DFT results

- SnPbSTe (No. 160): PET-OMAD-S (machine-learned potential) elastic constant C44 41.00 GPa, Poisson's ratio (Hill average) 0.289, longitudinal speed of sound in a polycrystal 3.277 km/s, transverse speed of sound in a polycrystal 1.784 km/s, elastic Debye temperature 194.4 K
- ordered W₀.₅Mo₀.₅Se₀.₅Te₁.₅ (No. 156), neutral Cuᵢ, 24-atom supercell, referenced to the pure elements: rVV10 (remark: doubtful: it includes the strain energy of another functional's geometry) formation energy 1.8 eV
- AgCuAu₂Na₁₂O₈ (No. 38): DFT-PBE bulk modulus 39 GPa
- Al₉Nb₂Ti (No. 12): SevenNet-0 (machine-learned potential) formation energy -0.4 eV/atom
- AlB2P3 (P3m1), (11-20) surface, 8.5 Å film: HSEsol electron affinity 4.6 eV
- SnTiS₂Se₂ (No. 156), Cl_S (next to 3 Sn), on 1 of 8 sublattice sites: rev-vdW-DF2 (remark: doubtful) net spin moment of the cell 0.328 μB, largest spin moment on one atom 0.074 μB
- CaMgGe2Si2 (R3m), neutral Ge-on-Si antisite (site 1 of 2), 24-atom cell, from the pure elements: RPBE (remark: doubtful: it includes the strain energy of another functional's geometry) formation energy 0.0 eV
- Co, thin (0001)-oriented layer, around 12 angstroms thick, outermost cobalt swapped out for copper: DFT-PBE work function 4.9 eV
- GeSb₂Se₂Te₂, neutral V_Ge in a sheet, supercell size: 28 atoms: hybrid DFT (HSE06) (remark: doubtful) electron affinity 5.3 eV
- ordered Ge₂.₅Si₀.₅N₄ (No. 166), neutral V_Ge (6-fold site), supercell size: 28 atoms: DFT-PBEsol (remark: doubtful: the moment doesn't fit the electron count, so bands are partly filled on this k-mesh) net spin moment of the cell 0.972 μB, largest spin moment on one atom 0.066 μB
- InSb, thin (110)-oriented layer, around 12 angstroms thick, outermost antimony swapped out for phosphorus: DFT (r2SCAN) ionization potential 5.0 eV
- Ga₂In₄P₃SbAs₂ (No. 8): hybrid DFT (HSE06) calculated band gap 0.6 eV
- InAgI₄ (No. 10), freestanding sheet, 2-layer stack: hybrid DFT (HSE06) calculated smallest direct gap 1.647 eV
- WNbSe₄ (No. 51), As_Se (next to 1 Nb and 2 W), on 1 of 16 sublattice sites: PBE+D3(BJ) density of states within about 0.4 eV of the Fermi level 0.508 states/eV per atom
- La₂Sb(100) surface (No. 139), 9.1 Å thick: SevenNet-0 (machine-learned potential) surface energy 0.5 J/m2
- ordered In₀.₆Ga₀.₄P₀.₆As₀.₄ (No. 8), neutral V_As (next to 1 Ga and 3 In), 30-atom supercell, referenced to the pure elements: r2SCAN+rVV10 (remark: doubtful: it includes the strain energy of another functional's geometry) formation energy 2.5 eV